Computed values

* CHfNZr in Cm, biaxially strained by +3% in the (010) plane, cell otherwise fixed: CHGNet 0.3.0 (machine-learned potential) strain-induced change in total energy 33.09 meV/atom, mean in-plane stress σ_∥ (positive = tensile) 13.32 GPa
* palmierite-type Ba3Nb2O8, [0001]–[1-100] shear strain: +3.6%: DFT-PBEsol strain-induced change in total energy 1.496 meV/atom, tangential stress 0.794 GPa
* Hf4S7Se in P3m1, -0.75% biaxial strain in the (0001) plane: MACE-MPA-0+D3(BJ) (machine-learned potential) strain-induced change in total energy 1.367 meV/atom, mean in-plane stress σ_∥ (positive = tensile) -1.358 GPa
* clinopyroxene calcium magnesium metasilicate, uniaxial strain ε = +1.5% along [010]: DFT-PBE strain-induced change in total energy 1.013 meV/atom, axial stress under uniaxial loading (tensile positive) 1.932 GPa
* Mg2GeO4 (magnesium orthogermanate) in P-3m1, +0.5% biaxial strain parallel to (0001): rigid-ion Morse (force field) strain-induced change in total energy 0.358 meV/atom, mean in-plane stress σ_∥ (positive = tensile) 0.982 GPa
* rutile SnO2 in P42/mnm, -1% biaxial strain in the (001) plane: MACE-MPA-0+D3(BJ) (machine-learned potential) strain-induced change in total energy 2.167 meV/atom, mean in-plane stress σ_∥ (positive = tensile) -2.860 GPa
* CdCl2 (cadmium chloride), isolated sheet, in-plane uniaxial ε = +3%, ⊥ shortest lattice translation: DFT (LDA) strain-induced change in total energy 3.185 meV/atom, uniaxial stress (tension positive) 0.815 N/m
* GeSi in R3m, -2% biaxial strain parallel to (11-20): MACE-MPA-0 (machine-learned potential) strain-induced change in total energy 9.136 meV/atom, mean in-plane stress σ_∥ (positive = tensile) -3.433 GPa
* alpha-rhombohedral boron, uniaxial strain ε = -1.5% along [1-100]: PET-MAD-S 1.6 (machine-learned potential) strain-induced change in total energy 2.129 meV/atom, axial stress under uniaxial loading (tensile positive) -6.449 GPa
* SrZrPd2Bi2 in R3m, -1% uniaxial strain along [1-100]: PET-OMAD-S (machine-learned potential) strain-induced change in total energy 0.687 meV/atom, axial stress under uniaxial loading (tensile positive) -0.912 GPa
* GeSi5 in Pm, [010]–[001] shear strain: +1.2%: MACE-MPA-0 (machine-learned potential) strain-induced change in total energy 0.385 meV/atom, tangential stress 0.492 GPa
* Al2N5Sc2Y in R3m, biaxially strained by +1.5% in the (10-10) plane, cell otherwise fixed: DFT-PBE strain-induced change in total energy 7.143 meV/atom, mean in-plane stress σ_∥ (positive = tensile) 6.955 GPa
* hexagonal close-packed platinum, +1.5% biaxial strain parallel to (0001): EAM (force field) strain-induced change in total energy 5.030 meV/atom, mean in-plane stress σ_∥ (positive = tensile) 3.717 GPa
* Pb4S3Se in Pmmm, -3.6% biaxial strain in the (001) plane: PET-OMat-S (machine-learned potential) strain-induced change in total energy 21.42 meV/atom, mean in-plane stress σ_∥ (positive = tensile) -3.617 GPa
* SSeW, isolated sheet, +1.6% in-plane biaxial strain: DFT-r2SCAN strain-induced change in total energy 7.894 meV/atom, mean in-plane 2D stress (positive = tensile) 2.605 N/m
* C36 Co2Nb, uniaxial strain ε = +1.6% along [1-100]: MACE-MPA-0 (machine-learned potential) strain-induced change in total energy 1.942 meV/atom, axial stress under uniaxial loading (tensile positive) 3.063 GPa
* Ge2InS5Sb, isolated sheet, +3.6% in-plane biaxial strain: MACE-MPA-0 (machine-learned potential) strain-induced change in total energy 16.88 meV/atom, mean in-plane 2D stress (positive = tensile) 4.929 N/m
* B6N5P in Cm, +2% biaxial strain parallel to (010): DFT-r2SCAN strain-induced change in total energy 13.68 meV/atom, mean in-plane stress σ_∥ (positive = tensile) 15.39 GPa
* HgZnSSe in R3m, +1% biaxial strain in the (0001) plane: CHGNet 0.3.0 (machine-learned potential) strain-induced change in total energy 0.676 meV/atom, mean in-plane stress σ_∥ (positive = tensile) 0.362 GPa
* Pb4SeTe5Zn2 in Pm, +1% [100] uniaxial strain, lateral dimensions fixed: DFT-PBE strain-induced change in total energy 0.167 meV/atom, axial stress under uniaxial loading (tensile positive) 0.228 GPa
* polarite (BiPd), uniaxial strain ε = +1% along [100]: SevenNet-0 (machine-learned potential) strain-induced change in total energy 0.199 meV/atom, axial stress under uniaxial loading (tensile positive) 0.275 GPa
* Mg2O6SiTi in R3, +3% [0001] uniaxial strain, lateral dimensions fixed: DFT-PBEsol (remark: doubtful: it includes the strain energy of another functional's geometry) strain-induced change in total energy 13.46 meV/atom
* Al3InO6 in Cm, +0.8% biaxial strain parallel to (010): DFT-PBEsol strain-induced change in total energy 1.345 meV/atom, mean in-plane stress σ_∥ (positive = tensile) 2.747 GPa
* fluorite-type nickel disilicide, uniaxial strain ε = -1.5% along [110]: MACE-MPA-0 (machine-learned potential) strain-induced change in total energy 1.353 meV/atom, axial stress under uniaxial loading (tensile positive) -2.135 GPa
* Hf3ZrO8 in Amm2, -1.6% uniaxial strain along [100]: PET-OMat-S (machine-learned potential) strain-induced change in total energy 2.160 meV/atom, axial stress under uniaxial loading (tensile positive) -3.748 GPa
* antifluorite dimagnesium carbide, uniaxial strain ε = -1.2% along [001]: PET-MAD-S 1.6+D3(BJ) (machine-learned potential) strain-induced change in total energy 1.776 meV/atom, axial stress under uniaxial loading (tensile positive) -3.525 GPa
* Bi3Sb5 in R3m, +1.5% biaxial strain in the (0001) plane: DFT-PBEsol strain-induced change in total energy 4.014 meV/atom, mean in-plane stress σ_∥ (positive = tensile) 1.344 GPa
* Ge4Si7Sn3 in Cm, biaxially strained by +3.6% in the (010) plane, cell otherwise fixed: DFT-PBE strain-induced change in total energy 28.57 meV/atom, mean in-plane stress σ_∥ (positive = tensile) 4.879 GPa
* Bi2O3 (bismuth oxide) in Fd-3m, +0.5% biaxial strain parallel to (111): PET-OMAD-S+D3(BJ) (machine-learned potential) strain-induced change in total energy 0.230 meV/atom, mean in-plane stress σ_∥ (positive = tensile) 0.427 GPa
* tetragonal silver indium sulfide, -1% biaxial strain parallel to (110): DFT-PBEsol strain-induced change in total energy 1.297 meV/atom, mean in-plane stress σ_∥ (positive = tensile) -0.870 GPa
* scheelite-type NaO4I in I41/a, +3% biaxial strain in the (001) plane, other dimensions held: PET-OMAD-S+D3(BJ) (machine-learned potential) strain-induced change in total energy 6.088 meV/atom, mean in-plane stress σ_∥ (positive = tensile) 2.072 GPa
* CoPtCu in P3m1, +4.5% biaxial strain in the (0001) plane, other dimensions held: EAM (force field) strain-induced change in total energy 58.37 meV/atom, mean in-plane stress σ_∥ (positive = tensile) 15.26 GPa